First-principles data

| compound | symmetry | functional | result |
|---|---|---|---|
| Ti3CSb | Cmcm | r2SCAN meta-GGA | plasma frequency 2.90 eV; rms electron group velocity at E<sub>F</sub> 2.93 ×10⁵ m/s; ρ<sub>0λ</sub> product 18.2 ×10⁻¹⁶ Ω m²; smallest principal plasma frequency 2.21 eV; ω<sub>p</sub>,max 3.51 eV; resistivity scaling figure of merit ρλ for the best axis 12.6 ×10⁻¹⁶ Ω m² |
| Y4ZnAl3 | P4/mmm | r2SCAN meta-GGA | enthalpy of formation -0.4 eV atom⁻¹ |
| Tl3CeBr6 | P21/c | r2SCAN+U | enthalpy of formation -1.5 eV atom⁻¹ |
| CuTi<sub>3</sub>Sn<sub>2</sub>(PO<sub>4</sub>)<sub>6</sub> | P1 | r2SCAN+U | 45 component of the elastic stiffness tensor in Voigt notation -18.0 GPa; 46 component of the elastic stiffness tensor in Voigt notation 13.6 GPa; 56 component of the elastic stiffness tensor in Voigt notation 1.9 GPa |
| Ti3Ta3Sb2 | R32 | r2SCAN meta-GGA | 5p orbital population per Sb atom (occupied states) 3.6; antimony 5p band centre (filled states only, Fermi level at zero) -4.35 eV |
| CoGaAlO4 | P41 | r2SCAN+U | band gap pressure coefficient 25.9 meV/GPa; computed slope of E<sub>g</sub> versus the natural logarithm of volume -5.55 eV; computed logarithmic volume derivative of the minimum direct bandgap -5.53 eV; d ln μ/d ln V of the magnetic moment μ 0.01; bulk modulus B 215 GPa |
| K4NaMg3F12 | Im-3m | r2SCAN meta-GGA | 3p orbital population per K atom (occupied states) 6.0; potassium 3p band centre (filled states only, Fermi level at zero) -9.34 eV; 2p orbital population per F atom (occupied states) 5.8; fluorine 2p band centre (filled states only, Fermi level at zero) -1.08 eV |
| NaBa<sub>3</sub>TaS<sub>6</sub> | R-3c | r2SCAN+rVV10 shifted to the HSE06 gap | refractive index perpendicular to the c axis at 589 nm 2.94; real part of the refractive index for E ∥ c at 589 nm 2.80 |
| FrK<sub>2</sub>CoO<sub>2</sub> | I4/mmm | r2SCAN meta-GGA | maximum spin moment within an atomic sphere 1.69 Bohr magnetons |
| Y<sub>2</sub>IrPdGa<sub>4</sub> | Amm2 | r2SCAN meta-GGA | Fermi-level density of states g(E<sub>F</sub>) in the presence of SOC 0.49 per eV per atom |
| CdBi2 | I4/mmm | r2SCAN+rVV10 | Fermi-level density of states g(E<sub>F</sub>) in the presence of SOC 0.51 per eV per atom |
| Ag2GeO3 | P212121 | r2SCAN + spin-orbit coupling | valence-band spin splitting 2 meV; SOC-induced conduction-band spin splitting 0.00 meV |
| YbMgF<sub>4</sub> | C2/c | HSE06 hybrid DFT | computed smallest direct gap 2.12 eV; computed energy gap including spin-orbit interaction 1.47 eV; computed spin-orbit-corrected direct band-gap energy 1.47 eV |
| TiNiPt2 | I4/mmm | r2SCAN meta-GGA | optical absorption per unit volume of a small spherical particle in water between 400 and 700 nm 5.8 μm²/μm³; optical absorption per unit volume of a small spherical particle in water between 700 and 1350 nm 3.9 μm²/μm³ |
| InSnMoO<sub>6</sub> | P4<sub>2</sub>nm | r2SCAN+U | bulk-to-shear modulus ratio 2.26; longitudinal sound velocity v<sub>L</sub> 7.20 km s⁻¹; transverse sound velocity 3.80 km s⁻¹; mean acoustic wave velocity 4.25 km s⁻¹; T<sub>Debye</sub> 552 K; minimum lattice thermal conductivity κ<sub>min</sub> 1.6 W/m·K |
| SrLaIr | P2<sub>1</sub>/m | r2SCAN meta-GGA | 44 component of the elastic stiffness tensor in Voigt notation 17.3 GPa; 55 component of the elastic stiffness tensor in Voigt notation 6.2 GPa; 66 component of the elastic stiffness tensor in Voigt notation 36.4 GPa; 15 component of the elastic stiffness tensor in Voigt notation 6.3 GPa; 25 component of the elastic stiffness tensor in Voigt notation 1.7 GPa; 35 component of the elastic stiffness tensor in Voigt notation -4.4 GPa |
| TlMn<sub>3</sub>S<sub>5</sub> | P-1 | r2SCAN meta-GGA | average Tl Bader charge 0.66 e; average Mn Bader charge 1.32 e; average S Bader charge -0.93 e |
| Ni<sub>3</sub>Ge<sub>2</sub> | R-3m | r2SCAN meta-GGA | plasma frequency 2.67 eV; rms electron group velocity at E<sub>F</sub> 2.43 ×10⁵ m/s; ρ<sub>0λ</sub> product 18.3 ×10⁻¹⁶ Ω m²; smallest principal plasma frequency 2.49 eV; ω<sub>p</sub>,max 3.00 eV; resistivity scaling figure of merit ρλ for the best axis 15.1 ×10⁻¹⁶ Ω m² |
| Ca<sub>2</sub>Rh<sub>5</sub>Ga<sub>2</sub>Sb | P4/mbm | r2SCAN meta-GGA | Rh–Ga nearest-neighbor distance 2.46 Å; Rh–Sb nearest-neighbor distance 2.76 Å; Ca–Ga nearest-neighbor distance 2.81 Å |
| Sc<sub>3</sub>Mg<sub>3</sub>Pt<sub>2</sub>Au | P-62m | r2SCAN meta-GGA | CIE L* 83; CIE a* 0.00; b* value 8; C* (CIELAB color) 8 |
| Pu<sub>2</sub>Zn<sub>17</sub> | R-3m | r2SCAN meta-GGA | nearest-neighbour Zn–Zn distance 2.54 Å; Pu–Zn nearest-neighbor distance 3.09 Å |
| Ta<sub>3</sub>SI<sub>7</sub> | P3m1 | HSE06 hybrid DFT | computed E<sub>gap</sub> 1.2 eV |
| double perovskite Sr<sub>2</sub>CaReO<sub>6</sub> | - | r2SCAN meta-GGA | d ln μ/d ln V of the magnetic moment μ 0.30; bulk modulus B 125 GPa |
| Ba<sub>2</sub>ZrS<sub>4</sub> | Pnma | r2SCAN+rVV10 | hole effective mass along the b axis 0.67 m₀; hole effective mass along the c axis 3.1 m₀; hole eff. mass (a direction) 4.0 m₀ |